HSE06 ΔSCF predicts that a Zr atom (bonded to 1 H at 2.00 Å and 6 O at 2.06 to 2.20 Å; bonded to the added H; 1.6 Å into the orthorhombic Hf0.5Zr0.5O2 from the interface) at an O vacancy with added 2 H (charge +2; at the interface) in a stack of Hf₀.₅Zr₀.₅O₂ (orthorhombic, (100) orientation) on SiO₂ (amorphous) (remark: atoms' shifts narrowly missed their lab check; one small model of the interface; the alloy is an ordered stand-in) has an E_B(Zr 3d, with defect) − E_B(Zr 3d, same atom without defect) of 0.80 eV.
PBEsol ΔSCF on HSE06 geometries gives a Zr atom (bonded to 6 O at 1.94 to 2.64 Å; 4.2 Å from the defect's centre; 4.7 Å into the amorphous Hf0.5Zr0.5O2 from the SiO2/Hf0.5Zr0.5O2 interface nearest the channel's upper face) at interstitial H (charge +1; 1.4 Å into the amorphous Hf0.5Zr0.5O2 from the SiO2/Hf0.5Zr0.5O2 interface nearest the channel's lower face) in a stack of (001) silicon with Hf₀.₅Zr₀.₅O₂ over an interlayer of SiO₂ (remark: atoms' shifts narrowly missed their lab check; one small model of the interface; a final state kept from drawing electrons into an empty level) a Zr 3d chemical shift from the average binding energy in the bulk-like region of the amorphous Hf₀.₅Zr₀.₅O₂ in the absence of the defect of -0.04 eV, an initial-state term of the Zr 3d XPS chemical shift, measured from the mean peak position within the amorphous Hf₀.₅Zr₀.₅O₂ layer of the model without the defect of -0.05 eV and a final-state contribution to the Zr 3d core-level shift relative to the mean line inside defect-free amorphous Hf₀.₅Zr₀.₅O₂ of 0.01 eV.
r2SCAN ΔSCF on HSE06 geometries gives a Zr atom (bonded to 7 O at 2.21 to 2.67 Å and 1 Zr at 3.68 Å; 2.0 Å from the defect's centre; 2.4 Å into the amorphous ZrO2 from the interface) at an O vacancy (charge -2; 4.2 Å into the amorphous ZrO2 from the interface) in a stack of amorphous ZrO2 on amorphous Al2O3 (remark: atoms' shifts narrowly missed their lab check; one small model of the interface) a Zr 3d chemical shift from the average binding energy in the bulk-like region of the amorphous ZrO₂ in the absence of the defect of -2.06 eV.
PBEsol ΔSCF on r2SCAN geometries gives a fluorine–yttrium defect pair (FO–YHf) in ZrHfO₄ [Pc] (polar orthorhombic phase, Hf and Zr in alternate (001) planes, charge -2, on the O site with 2 Zr at 2.04 to 2.16 Å and 1 Hf at 2.13 Å, atom: Zr with 6 O at 2.09 to 2.53 Å and 1 F at 2.18 Å, 2.2 Å from the defect) (remark: such values missed their lab check, which had only other elements) a Zr 3d XPS chemical shift relative to the defect-free host of -1.62 eV.